Calculated properties

HSE run on lead telluride (P6_3/mmc, No. 194) finished: calculated Eg (direct) = 0.97 eV, calculated Eg (with SOC) = 0.18 eV [experiment: PbTe (face-centred cubic): band gap 0.29 eV; PbTe (rocksalt, Fm-3m): smallest direct gap 0.32 eV (300 K, direct)]
HSE run on BaCu2GeTe4 (P3121) finished: calculated Eg (direct) = 1.38 eV
HSE run on sodium thallium fluoride (Na3TlF6) (R3, No. 146) finished: calculated Eg (direct) = 5.50 eV
r2SCAN+D4 run on Ga4O3(AsO4)2 (P1, No. 1) finished: calculated Eg (direct) = 3.02 eV
HSE run on CuIn2PSe2 (I-4m2, No. 119) finished: calculated Eg (direct) = 0.78 eV
HSE run on Pt2IrTeSe5 (Pnma) finished: calculated Eg (direct) = 1.20 eV
HSE06+D3 run on SiS2F12 (R-3, No. 148) finished: calculated Eg (direct) = 7.47 eV, ρ = 2.55 g cm⁻³, energy relative to the most stable decomposition products = 37 meV/atom
HSE run on WMoGe2As2 (Cm, No. 8) finished: calculated Eg (direct) = 0.37 eV, ρ = 9.60 g cm⁻³, energy relative to the most stable decomposition products = 15 meV/atom
HSE run on GaAlTeO6 (Cmmm, No. 65) finished: calculated Eg (direct) = 3.81 eV, calculated Eg (with SOC) = 3.82 eV, ρ = 5.94 g cm⁻³, energy relative to the most stable decomposition products = 5 meV/atom
HSE run on CuAsS2 (R-3, No. 148) finished: calculated Eg (direct) = 1.77 eV
r2SCAN+U run on scheelite-type barium tungstate finished: calculated Eg (direct) = 5.33 eV
HSE run on SrGe2O5 (C2/c, No. 15) finished: calculated Eg (direct) = 4.40 eV